Computed values

PdNb31N32 (space group Pm-3m), (210) surface; DFT-r2SCAN (remark: perhaps lowered by a distortion); surface energy: 1.4 J/m²
Cu4Si (space group I4/m); DFT-r2SCAN; cell volume per atom: 12 Å^3/atom
tetragonal Cu2In2MgS5 (space group I-42d); r2SCAN+rVV10; modulus of rigidity (G): 25 GPa; tensile modulus: 67 GPa
Pm4HgSe3 (space group I4/mmm); DFT-PBEsol (remark: 4f moments left out); magnetization M: 0.0 μB per atom
chalcopyrite As2CdSi; G0W0@r2SCAN; theoretical E_g,dir − E_g (G0W0, no excitonic effects): 0.00 eV
NaAuGe (space group Imm2); DFT-r2SCAN; formation energy from the elements: -0.3 eV per atom
SnSi29N40 (space group Pm); DFT-r2SCAN; D_calc: 3.35 g/cm³; energy above the lowest-energy combination of other phases: 20 meV atom⁻¹; cohesion energy: 5.94 eV per atom
tetragonal Ba2S6Th (space group P42/nmc); DFT-r2SCAN; formation energy from the elements: -1.9 eV per atom
orthorhombic ordered In0.5Al0.5N(100) surface (space group Pna21); DFT-r2SCAN; valence band maximum below the vacuum level: 5.4 eV
hexagonal MoS2 (space group P63/mmc), Ti(Mo) defect; r2SCAN+rVV10, against HSE06's band edges (remark: relaxed again to a volume 9% larger than its try's); acceptor ionization energy ΔE_A from the valence band edge: 0.38 eV; min(E_T − E_V, E_C − E_T) for the deepest defect level: 0.61 eV
tetragonal CrPb4Sn11Te16(100) surface (space group I4/mmm); r2SCAN+rVV10; surface energy: 0.3 J/m²
monoclinic ordered MgSnSb1.875As0.125 (space group C2); DFT-HSE06; magnetization M: 0.0 μB per atom
ScC (space group Pnma); DFT-r2SCAN; modulus of rigidity (G): 103 GPa; tensile modulus: 254 GPa
HfGe2 (space group Cmcm), (010) surface; DFT-r2SCAN (remark: on (010), next to Ge and Hf); ΔE‡_diss from H2(g) (r²SCAN): 0.56 eV; dissociation barrier of adsorbed H2 (r2SCAN): 0.64 eV; H2 dissociation TS energy (r2SCAN): 0.56 eV; r2SCAN final-state (FS) energy of H2 split into neighbouring adsorbates: 0.47 eV
tetragonal O4PdSb (space group I41md); DFT-r2SCAN; B_0: 195 GPa
tetragonal BeCdSe2 (space group I-42d); r2SCAN+rVV10; formation energy from the elements: -0.8 eV per atom
monoclinic Al19Co6 (space group C2/m); DFT-r2SCAN; transport spin polarization (negative if minority spins dominate): 0.00 %; lowest plasma frequency ω_p along any direction: 1.95 eV; maximum plasma frequency over all directions: 3.28 eV; ρλ figure of merit: 29.5 10⁻¹⁶ Ω m²; resistivity times electron mean free path along the axis where the product is smallest: 19.1 10⁻¹⁶ Ω m²; (ρλ)_max (worst axis): 45.2 10⁻¹⁶ Ω m²
triclinic N16RhY7Zr8 (space group P-1); DFT-r2SCAN; modulus of rigidity (G): 142 GPa; tensile modulus: 348 GPa
Cr3Si-type Nb3Sb; DFT-r2SCAN; formation energy from the elements: -0.4 eV per atom
chalcopyrite As2GeMg, gap: HSE06, wavelength: 589, thickness: 500; r2SCAN with independent particles and HSE06's gap, where absorption reaches 1 per μm; threshold energy hν for an absorption coefficient of 1 per micron: 1.72 eV
Pd8Zn2Sb (space group C2/m); DFT-r2SCAN; B_0: 159 GPa
trigonal Ag2CaTe2 (space group P-3m1); r2SCAN+rVV10; cell volume per atom: 27 Å^3/atom
NaAu3Ge (space group Pa-3); DFT-r2SCAN; D_calc: 12.14 g/cm³; energy above the lowest-energy combination of other phases: -11 meV atom⁻¹; cohesion energy: 3.30 eV per atom; total DOS at the Fermi energy: 0.11 per eV per atom
orthorhombic Ga6PtRu5(100) surface (space group Immm); RPBE; work function Φ: 4.6 eV
orthorhombic LaScO3 (space group Pnma); derived from HSE06, and from the study of self-trapping (r2SCAN, with the carrier's self-interaction removed), with any spin-orbit correction; theoretical bandgap with any SOC correction, minus the depth of the hole polaron level: 4.67 eV
rhombohedral As2Ba3O8 (space group R-3m); DFT-HSE06; magnetization M: 0.0 μB per atom
rhombohedral ordered CdSe0.8S0.2 (space group R3m); r2SCAN+rVV10; formation energy from the elements: -0.7 eV per atom
orthorhombic O3RhSr2 (space group Immm); DFT-r2SCAN; formation energy from the elements: -2.3 eV per atom
rhombohedral AlAsSZn (space group R3m); G0W0@r2SCAN (with r2SCAN's spin-orbit coupling added); theoretical minimum direct band gap (G0W0+SOC): 2.62 eV; theoretical difference between the direct and fundamental band gaps (G0W0+SOC): 0.00 eV
orthorhombic Al3LaO7Sr (space group Cmm2); DFT-HSE06; theoretical direct gap E_g^dir: 6.27 eV; theoretical band gap with SOC: 6.09 eV
GaSbSe3 (space group Cmc21); G0W0@r2SCAN (with r2SCAN's spin-orbit coupling added); theoretical minimum direct band gap (G0W0+SOC): 2.04 eV; theoretical difference between the direct and fundamental band gaps (G0W0+SOC): 0.11 eV
Pb7SnTe8 (space group Fm-3m), (100) surface; HSE06, as a correction to r2SCAN+rVV10; IP (HSE06): 4.30 eV; HSE06 electron affinity of the most stable surface: 3.57 eV